Computed values

PBE+D3(BJ) predicts that a Ge_Ga center (next to 4 As) in trigonal InGaPAs (space group P3m1, #156) (sublattice concentration 1/9) (remark: doubtful: it includes the strain energy of another functional's geometry) has a substitution energy of 1.2 eV.
PET-OMat-S (machine-learned potential) predicts that Sb substituting for Te (site 2 of 2) in SnSTe (space group P3m1) (1 in 8) (remark: doubtful: it includes the strain energy of another functional's geometry) has a substitution energy of -0.3 eV.